thermal ALD of MoSi2 on Si-terminated tetragonal MoSi2(112) using MoF6, SiH4 and H2 in sequence (doses: 10 Pa for 2 s then 100 Pa for 10 s then 100 Pa for 10 s, with 5 s purges) was studied in a mean-field microkinetic model on r²SCAN+rVV10//rev-vdW-DF2 (worse than guessing on published processes) (remark: this model missed its lab check; some by-products' volatility is assumed; saturation is unsure, as dense layers rebuild the surface; self-limited growth, off the film's composition; the amount may depend on the film's assumed reach), where its net number of Mo atoms deposited per unit area per cycle at 300 °C equals 2.0 atoms/nm² and its net number of Si atoms deposited per unit area per cycle at 300 °C equals 2.4 atoms/nm².